Calculated properties

We ran r²SCAN+rVV10 on AlMe2Cl adsorbed on bare amorphous HfO2 (coverage 0.84 per nm², intact) (remark: one small patch, and a learned potential made the glass) and found that its shortest bond from adsorbate Cl to surface Hf is 2.52 Å, its shortest bond from adsorbate Al to surface O is 1.79 Å, its largest change in Al-Cl bond length on adsorption is 0.310 Å and its largest change in Al-C bond length on adsorption is 0.019 Å.